crystal & case & functional & remark & Maxwellian electron-impact ionization rate coefficient at T$_e$ = 2 eV [m³/s] & Maxwellian electron-impact ionization rate coefficient at T$_e$ = 3 eV [m³/s] & Maxwellian electron-impact ionization rate coefficient at T$_e$ = 5 eV [m³/s] & Maxwellian electron-impact ionization rate coefficient at T$_e$ = 10 eV [m³/s] \\
\hline
gaseous SnH2(NH2)2 & name: diamidodihydridotin & binary-encounter-Bethe (BEB) theory on Hartree-Fock orbitals with an ωB97M-V threshold & not checked against measurements & 2.8e-16 & 2.2e-15 & 1.4e-14 & 7e-14 \\
gaseous ZrCl(OEt) & name: chloro(ethoxo)zirconium & binary-encounter-Bethe (BEB) theory on Hartree-Fock orbitals with an ωB97M-V threshold & not checked against measurements; its ionization threshold is unsure; Hartree-Fock's electronic state may differ from DFT's; a ground state's spin is unsure & 1.1e-15 & 5.6e-15 & 2.7e-14 & 1.1e-13 \\
gaseous Mo(PF3)2 & name: bis(trifluorophosphine)molybdenum & binary-encounter-Bethe (BEB) theory on Hartree-Fock orbitals with an ωB97M-V threshold & not checked against measurements; Hartree-Fock's electronic state may differ from DFT's; a ground state's spin is unsure & 7e-16 & 4.1e-15 & 2.1e-14 & 9.9e-14 \\
gaseous Mo(NH2)4 & name: tetraamidomolybdenum & binary-encounter-Bethe (BEB) theory on Hartree-Fock orbitals with an ωB97M-V threshold & not checked against measurements; Hartree-Fock's electronic state may differ from DFT's & 1.5e-15 & 6.9e-15 & 3.1e-14 & 1.3e-13 \\
gaseous InH2(NiPr2) & name: (diisopropylamido)dihydridoindium & binary-encounter-Bethe (BEB) theory on Hartree-Fock orbitals with an ωB97M-V threshold & not checked against measurements & 7.4e-16 & 4.9e-15 & 3e-14 & 1.5e-13 \\
gaseous RuCpEt & name: (cyclopentadienyl)(ethyl)ruthenium & binary-encounter-Bethe (BEB) theory on Hartree-Fock orbitals with an ωB97M-V threshold & not checked against measurements; Hartree-Fock's electronic state may differ from DFT's & 1.4e-15 & 7.9e-15 & 3.9e-14 & 1.7e-13 \\
gaseous CuMe & name: methylcopper & binary-encounter-Bethe (BEB) theory on Hartree-Fock orbitals with an ωB97M-V threshold & not checked against measurements; Hartree-Fock's electronic state may differ from DFT's & 2.5e-16 & 1.6e-15 & 8.7e-15 & 4.1e-14 \\
gaseous BF(OH)2 & name: fluorodihydroxyborane & binary-encounter-Bethe (BEB) theory on Hartree-Fock orbitals with an ωB97M-V threshold & not checked against measurements & 2.1e-17 & 3e-16 & 3.1e-15 & 2.4e-14 \\
gaseous GaI3 & name: gallium triiodide & binary-encounter-Bethe (BEB) theory on Hartree-Fock orbitals with an ωB97M-V threshold & not checked against measurements & 7.9e-16 & 6.1e-15 & 3.5e-14 & 1.6e-13 \\
gaseous RuH(PF3)3 & name: hydridotris(trifluorophosphine)ruthenium & binary-encounter-Bethe (BEB) theory on Hartree-Fock orbitals with an ωB97M-V threshold & not checked against measurements; Hartree-Fock's electronic state may differ from DFT's & 2.6e-16 & 2e-15 & 1.4e-14 & 9e-14 \\
gaseous TaCl2I & name: dichloroiodotantalum & binary-encounter-Bethe (BEB) theory on Hartree-Fock orbitals with an ωB97M-V threshold & not checked against measurements; Hartree-Fock's electronic state may differ from DFT's; a ground state's spin is unsure & 6.5e-16 & 4.5e-15 & 2.6e-14 & 1.2e-13 \\
gaseous GaOCl & name: chlorooxogallium & binary-encounter-Bethe (BEB) theory on Hartree-Fock orbitals with an ωB97M-V threshold & not checked against measurements & 1.7e-16 & 1.4e-15 & 9.5e-15 & 5e-14 \\